| Formula | Space group | System | Functional | Remark | Result |
|---|---|---|---|---|---|
| corundum (aluminum oxide) | - | substitutional Ga on the Al site (Ga_Al) | DFT-HSE06 | shallow levels aren't counted | highest stable q 1 e |
| Ca3Al2As4 (110) surface | C2/c | As termination above Al | DFT-r2SCAN | - | surface energy 0.81 J/m^2 |
| Chevrel-phase SrMo6S8 | - | single silicon impurity atom | DFT-r2SCAN | it replaces S | solution energy at the solubility limit 1.94 eV; volume difference relative to the pure host -2.4 Å³ per solute atom |
| 4H-zinc sulphide | P6_3mc | substitutional Cl on the S site (Cl_S), site 2b at 1/3 2/3 0.44, in the growth that favours it most | r2SCAN with HSE06 band edges | further charges may be stable | E_f(q = +1, EF = E_VBM) -1.41 eV; E_f(q = -1, EF = E_VBM) 5.15 eV |
| ordered Mg0.25Cd0.75Se | P-43m | Cd-on-Mg antisite (Cd_Mg) | DD-RSH-CAM | - | (2+/0) level relative to the valence band maximum 0.01 eV; (2+/0) level's depth below the conduction band minimum 2.62 eV |
| KIn2TaCl8 | P-1 | - | r2SCAN+rVV10 | - | distance to the convex hull 70 meV/atom; E_coh 3.62 eV atom⁻¹; mass density 3.49 g cm⁻³; formation energy E_f calculated with spin–orbit coupling (SOC) -1.533 eV atom⁻¹ |
| β-gallium(III) oxide | - | Ga–S complex (Ga_i–S_O) | DFT-HSE06 | S_O–Ga_i(+7) may not be converged | metastable (7+/6+) level relative to the valence band maximum 1.38 eV; metastable (7+/6+) level's depth below the conduction band minimum 2.81 eV |
| FeIBr5 | C2/c | - | r2SCAN+U+rVV10 | - | DOS at the Fermi level (SOC included) 0.23 per eV per atom |